PW6B95-D3(BJ)//ωB97X-D3(BJ) predicts that the product complex of the gas-phase protolysis Rh(C2H4)2(acac) + HBr → Rh(C2H4)2Br + Hacac (singlet; Hacac: acetylacetone (enol), acac: acetylacetonate) (remark: not checked against measurements) has a relative enthalpy at 298 K (vs. separated reactants) of -58.4 kJ/mol.

transition-state theory on rev-vdW-DF2//r2SCAN+rVV10 predicts that the reaction O-Sn(tBu)(NMe2)2* + H2O → O-Sn(tBu)(NMe2)(OH)* + HNMe2 (co-reactant's ligand exchange; following O-H* + Sn(tBu)(NMe2)3 → O-Sn(tBu)(NMe2)2* + HNMe2; the grafted Sn is bonded to one O and one OH of the surface) on hydroxylated β-Ga₂O₃(010) with 5.8 terminal and 5.8 bridging OH/nm² (1.37 nm² supercell) (remark: r2SCAN+rVV10 missed its lab check on barriers; a higher saddle may lie on the way; a lower path may exist; the barrier may be largely the molecule's release from another site) has a log10 of the rate coefficient in s⁻¹ for crossing the barrier out of the adsorbed state at 300 °C of 7.3 and a log10 of the rate coefficient in s⁻¹ for crossing the barrier out of the adsorbed state at 400 °C of 8.2.

RPBE//rev-vdW-DF2 gives C2 adsorbed on Al/Cu-terminated θ-CuAl2(101) (remark: the same calculation in rev-vdW-DF2 missed its lab check; the surface itself rearranges) a formation energy relative to CH₄(g) and H₂(g) of 4.92 eV.

ωB97M-V/C-PCM//B3LYP-D4 predicts that the aqueous cleavage of the Si-N bond of Si(SiH3)(NH2)2-NHSiH3 (a cluster model of silicon-rich nitride) by water (helped by H3PO4) (3 additional explicit water molecules, 1 M etchant, associative mechanism) (remark: this method missed its lab check; the change with temperature is unreliable; probably overstates the barrier, as another protonated group would leave first; another of the molecules may react from a side branch more easily; ωB97M-V's Si-N barriers are far below those from measured etch rates) has a base-10 logarithm of the per-bond Eyring rate in s⁻¹ at 80 °C and an etchant concentration of 1 mol L⁻¹ of 5.0.

LDA predicts that layered hexagonal GaN alloyed with Ca and Hf (8.33% and 8.33% of the cation sublattice, respectively), flat layers imposed (epitaxial constraint: wurtzite-phase (0001), biaxial strain 0%, single quasirandom configuration, Ga₄₀Ca₄Hf₄N₄₈) (remark: not checked against measurements) has a unit-cell parameter a of 3.235 Å and a unit-cell edge c of 4.940 Å.

PBEsol ΔSCF on r2SCAN+rVV10 geometries gives an Al atom (bonded to 2 C and Cl, and to Ge of the surface) of intact adsorbed AlMe2Cl on bare Ge(100), with buckled dimers (p(2×2)) (coverage 0.78 per nm²) (remark: its lab check passed, but had no case like this; its calibration, in a metal, may not carry over; at best metastable, as a reacted form is lower) an Al 2p3/2 BE (vs. E_vac of the adsorbate-free surface, one-point calibration to experiment) of 77.58 eV.

rev-vdW-DF2//r2SCAN+rVV10 gives the etch step (*O)(*Si)(*SiH)SiH + HCl(g) → (*O)(*SiH)SiHCl + *SiH (HCl breaking the Si-Si back bond; O inserted in one of its back bonds) on H-Si(100) surface (2×1, 1 H on each dimer atom) (cell area 1.18 nm²) (remark: not checked against measurements) an E_ads = E(surface + reactant) − E(surface) − E(reactant) of -0.32 eV.

dielectric-dependent range-separated hybrid r2SCAN predicts that Ag on Mo's site in free-standing monolayer 2H-MoSe2 (remark: such values missed their lab check) has an ε(1+/0) − E_v of 0.54 eV, an E_c − ε(1+/0) of 1.90 eV, a (+1/0) transition level referenced to vacuum of -5.45 eV, an ε(0/1-) − E_v of 1.57 eV, an E_c − ε(0/1-) of 0.86 eV and a (0/-1) transition level referenced to vacuum of -4.41 eV.